First-principles data

Sr3Mg4Ge4 (space group Immm) was studied in r²SCAN, where its ρ × λ (worst axis) equals 493 ×10⁻¹⁶ Ω m².
TaNb5Ru6 (space group Immm) was studied in r²SCAN, where its ρ × λ (worst axis) equals 19.4 ×10⁻¹⁶ Ω m².
Within r²SCAN, NiIrZn (space group C2/m) is found to have a ρ × λ (worst axis) of 15.5 ×10⁻¹⁶ Ω m².
MoPt2Ag (space group P4/mmm) was studied in r²SCAN, where its ρ × λ (worst axis) equals 10.5 ×10⁻¹⁶ Ω m².
Ni5RhZn6 (space group Cmmm) was studied in r²SCAN, where its ρ × λ (worst axis) equals 13.5 ×10⁻¹⁶ Ω m².
Within r²SCAN, Ti3Nb2Mo (space group P21/m) is found to have a ρ × λ (worst axis) of 16.0 ×10⁻¹⁶ Ω m².
Within r²SCAN, La3Ni2In7 (space group Cmmm) is found to have a ρ × λ (worst axis) of 58.8 ×10⁻¹⁶ Ω m².
YCoIr (space group Imma) was studied in r²SCAN, where its ρ × λ (worst axis) equals 16.4 ×10⁻¹⁶ Ω m² and its current spin polarisation P equals 23 %.
Sr2Pt3Zn (space group P63/mmc) was studied in r²SCAN, where its ρ × λ (worst axis) equals 20.6 ×10⁻¹⁶ Ω m².
Ca2Pd4ZnSn3 (space group P-4m2) was studied in r²SCAN, where its ρ × λ (worst axis) equals 20.7 ×10⁻¹⁶ Ω m².
Ba3Rh2Au2 (space group C2/m) was studied in r²SCAN, where its ρ × λ (worst axis) equals 60.7 ×10⁻¹⁶ Ω m².
Within r²SCAN, YIr3B2 (space group P6/mmm) is found to have a ρ × λ (worst axis) of 25.0 ×10⁻¹⁶ Ω m².
Within r²SCAN, NbPd9Au2 (space group P4/mmm) is found to have a ρ × λ (worst axis) of 15.3 ×10⁻¹⁶ Ω m².
Ba9Sr2Ca (space group P4/mmm) was studied in r²SCAN, where its ρ × λ (worst axis) equals 52.8 ×10⁻¹⁶ Ω m² and its current spin polarisation P equals 26 %.
SrAg4In8 (space group I4/mmm) was studied in r²SCAN, where its ρ × λ (worst axis) equals 17.4 ×10⁻¹⁶ Ω m².
Sr2AgAu (space group Amm2) was studied in r²SCAN, where its ρ × λ (worst axis) equals 22.8 ×10⁻¹⁶ Ω m².